Calculated properties

* a-In2O3, In atom (neighbours O at 2.12, 2.12, 2.14, 2.20, 2.25 and 2.38 Å; nearest metal In at 3.32 Å; 2.42 Å from the defect) at interstitial H (charge +1; as a hydroxyl; nearest metals In at 2.4 Å, In at 2.6 Å, In at 2.7 Å, In at 2.9 Å and In at 3.0 Å): HSE06 on r²SCAN geometries (remark: such values missed their lab check, which had only other elements; a learned potential made the glass) ¹¹⁵In quadrupolar coupling constant C_Q 181 MHz, EFG asymmetry parameter η 0.54
* amorphous In-Zn oxide (In:Zn = 2:1), In atom (bonded to 5 O; 2.51 Å from the defect) at an O vacancy (charge +2; the missing O was bonded to 3 In and 1 Zn; nearest metals Zn at 2.1 Å, In at 2.4 Å, In at 2.5 Å, In at 3.0 Å and Zn at 3.7 Å): HSE06 on r²SCAN geometries (remark: such values missed their lab check, which had only other elements; a learned potential made the glass; includes a lasting rearrangement of the glass) ¹¹⁵In quadrupolar coupling constant C_Q -410 MHz
* amorphous mixed oxide of indium, gallium and zinc in the atomic proportions 10:1:1, In atom (bonded to 6 O; 3.38 Å from the defect) at an O vacancy holding one H (charge -1; as H on metal; the missing O was bonded to 4 In; nearest metals In at 2.0 Å, In at 2.4 Å, Zn at 2.6 Å, In at 2.8 Å and In at 2.8 Å): LAK on r²SCAN geometries (remark: such values missed their lab check, which had only other elements; a learned potential made the glass; it may ionize in a larger cell; metals trap two of the electrons, and in HSE06 such forms are almost never as stable as charge +1; includes a lasting rearrangement of the glass) ¹¹⁵In quadrupolar coupling constant C_Q -251 MHz
* amorphous In-Zn oxide (In:Zn = 5:1), In atom (bonded to 5 O; to 4 O without the defect; 2.85 Å from the defect) at an O vacancy (charge +2; the missing O was bonded to 4 In; nearest metals In at 2.3 Å, In at 2.7 Å, In at 2.7 Å, In at 2.9 Å and In at 3.5 Å): r2SCAN (remark: such values missed their lab check, which had only other elements; a learned potential made the glass; includes a lasting rearrangement of the glass; the sign means little, as η is near 1) ¹¹⁵In quadrupolar coupling constant C_Q -218 MHz, EFG asymmetry parameter η 0.93
* amorphous mixed oxide of indium, gallium and zinc in the atomic proportions 2:1:3, In atom (with a share of the trapped electrons; neighbours O at 2.16, 2.26, 2.33, 2.40 and 2.42 Å; nearest metal Zn at 2.77 Å; 3.04 Å from the defect) at interstitial H (charge -1; as a hydroxyl; nearest metals Zn at 2.2 Å, In at 2.4 Å, In at 2.6 Å, Zn at 2.7 Å and Zn at 2.8 Å): HSE06 on r²SCAN geometries (remark: such values missed their lab check, which had only other elements; a learned potential made the glass; it may ionize in a larger cell; metals trap two of the electrons, and in HSE06 such forms are almost never as stable as charge +1) ¹¹⁵In quadrupolar coupling constant C_Q -289 MHz, EFG asymmetry parameter η 0.31
* amorphous In-Ga-Zn oxide (In:Ga:Zn = 1:1:2), In atom (bonded to 4 O at 2.06 to 2.16 Å), defect-free, quenched sample 8: r²SCAN with semicore states (remark: such values missed their lab check, which had only other elements; a learned potential made the glass) ¹¹⁵In quadrupolar coupling constant C_Q -283 MHz
* amorphous oxide of In and Ga in the atomic ratio 3:1, In atom (bonded to 5 O; to 6 O without the defect; 2.59 Å from the defect) at an O vacancy (charge 0; the missing O was bonded to 4 In; nearest metals In at 1.7 Å, In at 2.3 Å, In at 2.6 Å, In at 2.7 Å and Ga at 2.9 Å): LAK on r²SCAN geometries (remark: such values missed their lab check, which had only other elements; a learned potential made the glass; it may ionize in a larger cell) ¹¹⁵In quadrupolar coupling constant C_Q 170 MHz
* amorphous In-Zn oxide (In:Zn = 1:2), In atom (bonded to 5 O; to 6 O without the defect; 2.37 Å from the defect) at an O vacancy holding one H (charge +1; as H on metal; the missing O was bonded to 1 In and 3 Zn; nearest metals Zn at 1.9 Å, Zn at 1.9 Å, In at 2.4 Å, Zn at 2.8 Å and In at 3.0 Å): LAK on r²SCAN geometries (remark: such values missed their lab check, which had only other elements; a learned potential made the glass; includes a lasting rearrangement of the glass) ¹¹⁵In quadrupolar coupling constant C_Q 139 MHz